compound & symmetry & case & method & remark & result \\
\hline
C3H20N4O10 & #42 & pressure: 3 GPa & r2SCAN+D3(BJ) & - & electron effective mass 0.64 m0 \\
BaSrCo4C4 & #97 & lattice fixed to that of SrCaCo4C4 & r²SCAN & - & mean nearest-neighbour (NN) spacing 2.034 angstrom; Ba-site bond length averaged over the 16 nearest neighbours 3.097 angstrom \\
Sc2AsTe & R-3m & +3% uniaxial strain along [11-20] & BEEF-vdW & - & average volume per atom 23.7 A^3/atom \\
MnZnGa4O8 & #216 & biaxial ε∥ = +2%, (111) plane & GGA-PBEsol & - & electron effective mass 0.20 m0 \\
YNi3Si2 & #191 & - & AM05 & - & N(E) within ~0.2 eV of EF 0.737 states/eV per atom \\
Ti3MoZn2 & #65 & - & r2SCAN+SOC & - & N(E) within ~0.2 eV of EF 0.906 states/eV per atom \\
BaO6 & #15 & - & vdW-DF2 & doubtful: it includes the strain energy of another functional's geometry & formation enthalpy -0.94 eV/atom \\
Sn2NbVO8F2 & #8 & - & PET-OMAD-S (machine-learned potential) & without LO-TO splitting & ω_max(Γ) 969 cm⁻¹ \\